Within DFT-LDA, BaTiO3 (perovskite, 8 f.u. cell, 1 C in place of Ti) (space group R3m, zero stress, pseudocubic axes with a ≤ b ≤ c) (remark: the same calculation in PBEsol on the r2SCAN+rVV10 structure missed its lab check; functionals give different forms of the perovskite cell) is found to have an electronic contribution to the permittivity along a of 5.60, a high-frequency dielectric constant along b of 5.60 and an optical permittivity ε∞ along c of 5.60. perovskite SrZrO3 with 6 Sn for Zr in 8 formula units (one quasi-random cell, stress-free, space group P21/m, pseudocubic axes a ≤ b ≤ c) was studied in DFT (PBEsol) (remark: the same calculation in PBEsol on the r2SCAN+rVV10 structure missed its lab check), where its electronic contribution to the permittivity along a equals 4.47, its high-frequency dielectric constant along b equals 4.43 and its optical permittivity ε∞ along c equals 4.47. Within PBEsol on r²SCAN+rVV10 geometries, rutile-type TiO2 with 4 Mg and 8 Sb substituted on the Ti sublattice per 12-formula-unit cell (zero-stress geometry in P42/mnm, lowest-energy atomic arrangement found, directions of the perfect rutile cell, taking a ≤ b) (remark: this method missed its lab check) is found to have an electronic contribution to the permittivity along a of 4.10, a high-frequency dielectric constant along b of 4.10 and an optical permittivity ε∞ along c of 4.41. Bi/Sc co-doped CaTiO3 perovskite (4 Bi replacing Ca and 4 Sc replacing Ti per 8 f.u.) (Cc (No. 9), one stress-free SQS cell, pseudocubic setting with a ≤ b ≤ c) was studied in DFT (PBEsol) (remark: the same calculation in PBEsol on the r2SCAN+rVV10 structure missed its lab check), where its electronic contribution to the permittivity along a equals 5.85, its high-frequency dielectric constant along b equals 5.85 and its optical permittivity ε∞ along c equals 5.82. Within DFT-LDA, the Ruddlesden-Popper form of Ca5Zr4O13 (orthorhombic Cmc2_1, stress-free, axes of the undistorted Ruddlesden-Popper cell, a ≤ b) (remark: the same calculation in PBEsol on the r2SCAN+rVV10 structure missed its lab check) is found to have an electronic contribution to the permittivity along a of 4.55, a high-frequency dielectric constant along b of 4.55 and an optical permittivity ε∞ along c of 4.44. Within DFT-LDA, a (110) CaTiO3/CaHfO3 perovskite SL (repeated bilayers of 1 and 1 cation planes, free of stress, P21/c symmetry, pseudocubic axes chosen so that a ≤ b) (remark: the same calculation in PBEsol on the r2SCAN+rVV10 structure missed its lab check) is found to have an electronic contribution to the permittivity along a of 5.16, a high-frequency dielectric constant along b of 5.09 and an optical permittivity ε∞ along c of 4.86. the Ruddlesden-Popper form of Ca4Zr3O10 ((001) film, -2% epitaxial strain, P21/c phase, ideal RP cell axes, a ≤ b) was studied in DFT (PBEsol) (remark: the same calculation in PBEsol on the r2SCAN+rVV10 structure missed its lab check; the Ruddlesden-Popper cell can't hold tilts that may lower it), where its electronic contribution to the permittivity along a equals 4.48, its high-frequency dielectric constant along b equals 4.48 and its optical permittivity ε∞ along c equals 4.40. a (001) superlattice of perovskite SrTiO3 and SrHfO3 (1 and 3 cation planes in turn, stress-free, space group Pc, pseudocubic axes a ≤ b) was studied in PBEsol on r²SCAN+rVV10 geometries (remark: this method missed its lab check), where its electronic contribution to the permittivity along a equals 4.64, its high-frequency dielectric constant along b equals 4.64 and its optical permittivity ε∞ along c equals 4.73. Within DFT (PBEsol), K/Nb co-doped perovskite BaTiO3 (4 K_Ba + 4 Nb_Ti per 8 f.u.) (Cc (No. 9), one stress-free SQS cell, pseudocubic setting with a ≤ b ≤ c) (remark: the same calculation in PBEsol on the r2SCAN+rVV10 structure missed its lab check) is found to have an electronic contribution to the permittivity along a of 5.90, a high-frequency dielectric constant along b of 5.76 and an optical permittivity ε∞ along c of 5.76. La/Sc co-doped CaTiO3 perovskite (1 La replacing Ca and 1 Sc replacing Ti per 8 f.u.) (single stress-free SQS cell, P1, axes apc ≤ bpc ≤ cpc) was studied in DFT-LDA (remark: the same calculation in PBEsol on the r2SCAN+rVV10 structure missed its lab check), where its electronic contribution to the permittivity along a equals 6.02, its high-frequency dielectric constant along b equals 6.07 and its optical permittivity ε∞ along c equals 5.98. rock-salt SrO with 2 Be for Sr in 16 formula units (one quasi-random cell, stress-free, space group P-1, pseudocubic axes a ≤ b ≤ c) was studied in PBEsol on r²SCAN+rVV10 geometries (remark: this method missed its lab check), where its electronic contribution to the permittivity along a equals 3.70, its high-frequency dielectric constant along b equals 3.70 and its optical permittivity ε∞ along c equals 3.68. rutile TiO2 with 2 Ga for Ti and 1 Mo for Ti in 16 formula units (lowest arrangement found, stress-free, space group Cm, the ideal rutile cell's axes a ≤ b) was studied in PBEsol on r²SCAN+rVV10 geometries (remark: this method missed its lab check), where its electronic contribution to the permittivity along a equals 6.92, its high-frequency dielectric constant along b equals 6.92 and its optical permittivity ε∞ along c equals 8.21. rutile-type TiO2 with 1 Y and 1 P substituted on the Ti sublattice per 16-formula-unit cell (most stable of the configurations tested, unstressed P1 structure, axes as in ideal rutile with a ≤ b) was studied in DFT-LDA (remark: the same calculation in PBEsol on the r2SCAN+rVV10 structure missed its lab check; the rutile cell can't hold a distortion that may lower it), where its electronic contribution to the permittivity along a equals 6.40, its high-frequency dielectric constant along b equals 6.45 and its optical permittivity ε∞ along c equals 7.62. the perovskite modification of GdScO3 (biaxially strained (111) film, ε = 0%, space group P21/c, pseudo-cubic frame with a ≤ b ≤ c) was studied in PBEsol on r²SCAN+rVV10 geometries (remark: this method missed its lab check; functionals give different space groups), where its electronic contribution to the permittivity along a equals 4.66, its high-frequency dielectric constant along b equals 4.94 and its optical permittivity ε∞ along c equals 4.94. BaZrO3 (perovskite, 8 f.u. cell, 2 Sn in place of Zr) (one quasi-random cell, stress-free, space group Cmcm, pseudocubic axes a ≤ b ≤ c) was studied in DFT (PBEsol) (remark: the same calculation in PBEsol on the r2SCAN+rVV10 structure missed its lab check; its symmetry isn't settled), where its electronic contribution to the permittivity along a equals 4.85, its high-frequency dielectric constant along b equals 4.85 and its optical permittivity ε∞ along c equals 4.83. Within PBEsol on r²SCAN+rVV10 geometries, a (111) superlattice of rock-salt MgO and BeO (4 and 2 cation planes in turn, stress-free, space group P21/m, pseudocubic axes a ≤ b ≤ c) (remark: this method missed its lab check) is found to have an electronic contribution to the permittivity along a of 3.09, a high-frequency dielectric constant along b of 3.09 and an optical permittivity ε∞ along c of 3.10. Within DFT (PBEsol), a cell of 16 MgO formula units in the NaCl structure with 1 Zn substituting for Mg (stress-free, space group Im-3m, pseudocubic axes a ≤ b ≤ c) (remark: the same calculation in PBEsol on the r2SCAN+rVV10 structure missed its lab check) is found to have an electronic contribution to the permittivity along a of 3.28, a high-frequency dielectric constant along b of 3.28 and an optical permittivity ε∞ along c of 3.28. a cell of 16 CaO formula units in the NaCl structure with 1 Mg substituting for Ca (stress-free, space group Im-3m, pseudocubic axes a ≤ b ≤ c) was studied in PBEsol on r²SCAN+rVV10 geometries (remark: this method missed its lab check), where its electronic contribution to the permittivity along a equals 3.84, its high-frequency dielectric constant along b equals 3.84 and its optical permittivity ε∞ along c equals 3.84.